Computed values

Crystal; Symmetry; System; Functional; Remark; Result
orthorhombic WMo2Si6; Fmmm, orthorhombic; -; HSE06; doubtful: it includes the strain energy of another functional's geometry; enthalpy of formation -0.49 eV atom⁻¹
orthorhombic AgS2TaO7; Cmcm, orthorhombic; -; MACE-MPA-0+D3(BJ) (machine-learned potential); -; "Hill shear modulus 24.85 GPa; VRH Young's modulus 61.37 GPa; ω_max(Γ) of the simulation cell 950.8 cm⁻¹; ν_H 0.235"
monoclinic Sc5ZrRu6; C2/m, monoclinic; titanium-for-scandium substitution (TiSc) (site 3 of 3), 1 in 10; SOGGA; doubtful: it includes the strain energy of another functional's geometry; energy of substitution -0.54 eV
hexagonal La5Sb3Br; P63/mcm, hexagonal; neutral antimony vacancy (VSb), 36-atom cell, from the pure elements; r²SCAN+SOC; doubtful: it includes the strain energy of another functional's geometry; formation enthalpy 4.38 eV
monoclinic Ti5Co6Cu; C2/m, monoclinic; neutral cobalt vacancy (VCo) (14-fold site), 24-atom cell; HSE06; -; D(E) averaged from about 0.4 eV below to about 0.4 eV above E_F 0.373 states/eV per atom
CaAgAsO4; I-4; K substituting for Ca, 1 in 4; r²SCAN; -; "M_tot per cell 1 μB; highest spin moment of any atom 0.448 μB"
tetragonal MnAu4Al2; I4/mmm, tetragonal; neutral manganese vacancy (VMn), 28-atom cell; PBEsol; -; "D(E) averaged from about 0.4 eV below to about 0.4 eV above E_F 0.447 states/eV per atom; spin polarisation of the electronic states near the Fermi level -4.53 %; highest spin moment of any atom 3.635 μB"
Hf3CoNi2Al3; P-62m; -; PBEsol; -; K_0 158 GPa
trigonal HfTiSnS6; P3m1, trigonal; neutral hafnium vacancy (VHf), 36-atom cell; PBEsol; doubtful: the moment doesn't fit the electron count, so bands are partly filled on this k-mesh; calculated HOMO-LUMO gap 0.000 eV
monoclinic Ge2ZrF8; C2/m, monoclinic; two-dimensional crystal, 3 layers; rVV10; -; calculated minimum direct band gap 4.573 eV
rhombohedral Cd3HgZn3S7; R3m, rhombohedral; neutral cadmium vacancy (VCd) (site 2 of 3), 42-atom cell, from the pure elements; r²SCAN+D3(BJ); doubtful: it includes the strain energy of another functional's geometry; formation enthalpy 4.05 eV
tetragonal SrPd2ZnAl; I-4m2, tetragonal; -; HSE06; doubtful: it includes the strain energy of another functional's geometry; enthalpy of formation -0.72 eV atom⁻¹
rhombohedral NbW3S8; R-3m, rhombohedral; -; SCAN+rVV10; doubtful: it includes the strain energy of another functional's geometry; enthalpy of formation -0.74 eV atom⁻¹
monoclinic TiCl3; C2/c, monoclinic; -; rVV10; -; "D(E) averaged from about 0.4 eV below to about 0.4 eV above E_F 0.545 states/eV per atom; spin polarisation of the electronic states near the Fermi level 86.97 %; highest spin moment of any atom 0.804 μB"
tetragonal ZrVAg; P4/nmm, tetragonal; (110) slab, 8.6 Å film; r²SCAN; -; D(E) averaged from about 0.2 eV below to about 0.2 eV above E_F 1.083 states/eV per atom
tetragonal V8Rh; I4/mmm, tetragonal; -; r²SCAN; -; D(E) averaged from about 0.4 eV below to about 0.4 eV above E_F 1.115 states/eV per atom